First-principles data

Li2Cu(CN)3 in P3m1 / r2SCAN / total magnetic moment per atom: 0.00 μB per atom